Simulation summary

A surface Zn atom (bonded to 4 O; 1.3 Å below the adsorbate-free surface's top heavy atom; one of 4 alike) beside intact adsorbed SiF4 on hydroxylated wurtzite ZnO(0001), with 5.6 bridging OH per nm² (coverage 0.92 per nm²) was studied in PBEsol ΔSCF on r2SCAN+rVV10 geometries (remark: its lab check passed, but had no case like this; the slab has an unscreened polarization field; the slab's own field lowers the top's lines by roughly 0.2 eV against the substrate's; its calibration, in a metal, may not carry over; a bond of the surface opens), where its Zn 2p3/2 core-level binding energy (CLBE, from the surface's pre-adsorption vacuum level, aligned to one measured peak) equals 1024.42 eV.